CaCo2SiP (space group No. 107)
functional: r²SCAN
redness (a*): 2

antiperovskite Mn3IrN (space group Pm-3m)
functional: r²SCAN
color parameter b*: 0.00

PaPt2Al (space group No. 194)
functional: r²SCAN
C*_ab: 6

TlNi2S2 (space group No. 139)
functional: r²SCAN
color parameter b*: 6

Pt4SnSb3 (space group No. 25)
functional: r²SCAN
redness (a*): -3

Fe5Al2 (space group R-3m)
functional: r²SCAN
color parameter b*: 3

hexagonal Laves phase TaCr2
functional: r²SCAN
redness (a*): -1

Y3Mg3IrPdCu (space group No. 174)
functional: r²SCAN
C*_ab: 4

CoRhAs (space group No. 62)
functional: r²SCAN
redness (a*): 1

Ir2Ge3 (space group R-3c)
functional: r²SCAN
C*_ab: 0.00

CuCr2S4 (space group Fd-3m)
functional: r²SCAN
redness (a*): 0.00

CoPt5 (space group No. 65)
functional: r²SCAN
L*: 87
redness (a*): 1
color parameter b*: 1
C*_ab: 1

antiperovskite SrPt3P
functional: r²SCAN
color parameter b*: 3

Ni8N (space group No. 225)
functional: r²SCAN
redness (a*): 2

LaMgAg (space group No. 189)
functional: r²SCAN
redness (a*): 0.00

Y3Mg3Ir2Pd (space group No. 189)
functional: r²SCAN
redness (a*): 4
C*_ab: 4

CeAuCd (space group No. 189)
functional: r²SCAN
redness (a*): 4
C*_ab: 4

Fe6AlSi (space group No. 123)
functional: r²SCAN
color parameter b*: 0.00

nickel triphosphide (space group No. 204)
functional: r²SCAN
redness (a*): -7

YbIr2 (space group Fd-3m)
functional: r²SCAN
L*: 87
redness (a*): -1
color parameter b*: 1
C*_ab: 1

Hf4C3N (space group No. 221)
functional: r²SCAN
C*_ab: 2